DFT results

[DFT-r2SCAN] MoRuGe in Pnma, no spin: calculated E_gap = 0.00 eV
[DFT-r2SCAN] reidite (ZrSiO4) in No. 88: static dielectric constant κ = 14.9; vs expt.: ZrSiO4 (phase not stated): static permittivity = 12.6 (at 1 MHz)
[DFT-r2SCAN] Ga2SiO5 in No. 36: static dielectric constant κ = 6.5
[time-dependent LDA] ReIrB4 in No. 187: energy of the dominant peak in the electron energy-loss spectrum from time-dependent DFT = 28.0 eV
[a calculation of masses (PBEsol's bands fitted to HSE06's, with spin-orbit coupling)] Pb2TeI2 in No. 166, carriers: electrons: HSE06 minimum direct CB1–CB2 splitting near the CBM = 1.25 eV, minimum direct CB1–CB2 splitting near the CBM (HSE06, up to 5 eV) = 1.25 eV
[DFT-r2SCAN] MgVN2 in No. 166: cell volume per atom = 9.2 Å³/atom
[r²SCAN+rVV10] Ca4BiBr5 in No. 65: formation energy from the elements = -1.96 eV per atom
[r²SCAN+rVV10] Cd2ZnTeO6 in No. 146: electron DOS mass = 0.23 m₀, electron effective mass in the lightest direction = 0.23 m₀, heaviest principal electron mass = 0.24 m₀, energy separation to the next conduction band at the CBM = 4.22 eV, m*_DOS,h = 6.94 m₀, smallest principal effective mass of holes = 3.82 m₀